Computed values

## B2 NiAl, chromium substituting for nickel (Cr_Ni), doped with 25% chromium
HSE03 results
remark: doubtful: the average over energy may be far from the value at the Fermi level itself, and can even change the other way
N(E) within ~0.4 eV of E_F: 0.245 states/eV per atom

## RhCuAl2 (space group Fm-3m), tin substituting for aluminum (Sn_Al), 1 out of 16
DFT-LDA results
N(E) within ~0.4 eV of E_F: 0.367 states/eV per atom

## YMn2Ge2 (space group I4/mmm)
HSE06 hybrid DFT results
N(E) within ~0.4 eV of E_F: 0.254 states/eV per atom
spin polarization P close to the Fermi level: -26.19 %
highest spin magnetic moment among all atomic sites: 4.079 Bohr magnetons
experiment: ordered moment = 2.95 μB (for Mn)

## Hf2Ta3Ge4 (space group P2_1/c), neutral tantalum-on-germanium antisite defect (Ta_Ge) (next to 1 Ge, 3 Hf and 5 Ta), simulation box of 36 atoms
DFT-LDA results
N(E) within ~0.4 eV of E_F: 0.388 states/eV per atom

## MnSb2 (space group Pa-3), (111) surface, 3.7 Å film
DFT (PBEsol) results
N(E) within ~0.4 eV of E_F: 0.534 states/eV per atom
spin polarization P close to the Fermi level: -30.81 %
highest spin magnetic moment among all atomic sites: 3.356 Bohr magnetons

## Y2AuAg3 (space group P4mm), Sr substituting for Y (next to 6 Ag and 4 Au), 1 in 8
DFT (PBEsol) results
N(E) within ~0.4 eV of E_F: 0.376 states/eV per atom

## ZrTi2WC4 (space group C2/m)
HSE06 hybrid DFT results
N(E) within ~0.4 eV of E_F: 0.243 states/eV per atom

## Nb3N2 (space group R-3c), neutral vacancy on the nitrogen sublattice (V_N), simulation box of 40 atoms
r2SCAN meta-GGA results
N(E) within ~0.4 eV of E_F: 0.426 states/eV per atom

## Pt5NiCu6 (space group Immm)
DFT (PBEsol) results
N(E) within ~0.4 eV of E_F: 1.216 states/eV per atom

## Mg2PdAu4Zn (space group P4/mmm), neutral zinc-on-magnesium antisite defect (Zn_Mg) (next to 8 Au and 4 Zn), simulation box of 32 atoms
HSE06 hybrid DFT results
N(E) within ~0.4 eV of E_F: 0.252 states/eV per atom

## Pd3NiSe6 (space group R3)
HSE06 hybrid DFT results
N(E) within ~0.4 eV of E_F: 0.410 states/eV per atom

## alpha-Sn, substitutional aluminum impurity (Al_Sn), doped with 12.5% aluminum
DFT (PBEsol) results
N(E) within ~0.4 eV of E_F: 0.381 states/eV per atom